{"compound": "the gas-phase dissociative ionization e⁻ + GeH3(NCO) → GeH3 + NCO⁺ + 2 e⁻", "method": "ωB97M-V//ωB97X-D3(BJ)", "remark": "not checked against measurements", "minimum energy thermochemically required for the reaction at 0 K [eV]": 15.80}
{"compound": "dissociative ionization of gaseous HfCl3(O2CH) into HfCl2(O2CH) + Cl⁺ + 2 e⁻ by electron impact", "method": "PBE0-D3(BJ)//ωB97X-D3(BJ)", "remark": "not checked against measurements", "minimum energy thermochemically required for the reaction at 0 K [eV]": 18.10}
{"compound": "the gas-phase dissociative ionization e⁻ + SiF(NMe2) → Si(NMe2) + F⁺ + 2 e⁻", "method": "ωB97M-V//ωB97X-D3(BJ)", "remark": "not checked against measurements", "minimum energy thermochemically required for the reaction at 0 K [eV]": 23.84}
{"compound": "gas-phase dissociative ionization e⁻ + SiH(NsBu2) → Si(NsBu2) + H⁺ + 2 e⁻", "method": "PBE0-D3(BJ)//ωB97X-D3(BJ)", "remark": "not checked against measurements", "minimum energy thermochemically required for the reaction at 0 K [eV]": 16.71}
{"compound": "gas-phase ion-pair formation e⁻ + InH2(NEt2) → InH(NEt2)⁺ + H⁻ + e⁻", "method": "CCSD(T)//ωB97X-D3(BJ)", "remark": "not checked against measurements", "minimum energy thermochemically required for the reaction at 0 K [eV]": 8.34}
{"compound": "gas-phase dissociative electron attachment e⁻ + (CF3)2C=CH2 → CF3CCH2 + CF3⁻", "system": "parent molecule: hexafluoroisobutene", "method": "CCSD(T)//ωB97X-D3(BJ)", "remark": "not checked against measurements", "minimum energy thermochemically required for the reaction at 0 K [eV]": 2.81}
{"compound": "dissociative attachment process e + SiH2(OH) → H⁻ + SiH(OH) in the gas phase", "method": "CCSD(T)//ωB97X-D3(BJ)", "remark": "not checked against measurements", "minimum energy thermochemically required for the reaction at 0 K [eV]": 1.62}
{"compound": "reaction B(NH2)3(g) + e⁻ → B(NH2)2⁺(g) + NH2(g) + 2e⁻", "method": "r²SCAN-D4//ωB97X-D3(BJ)", "remark": "not checked against measurements", "minimum energy thermochemically required for the reaction at 0 K [eV]": 10.96}